Formula	Symmetry	Theory	Remark	Result
InAlS3	Cmc2_1	SevenNet-l3i5+D3(BJ) (machine-learned potential)	-	wavenumber of the lowest-lying optical phonon at the Brillouin zone centre (negative if imaginary) 37.31 cm^-1
Rb4BiAsSb4	Fmm2	PET-MAD-S 1.6 (machine-learned potential)	doubtful: it relaxed to a cell whose proportions differ from the given one's by over 8%; without LO-TO splitting	highest optical phonon frequency at Γ 219 cm^-1
TaPt2	I4/mmm	PET-OMAD-S (machine-learned potential)	-	single-crystal elastic constant C44 101.7 GPa; ν_H 0.384
Ta3CN2	Amm2	GGA-PBEsol	-	E_form -1.01 eV/atom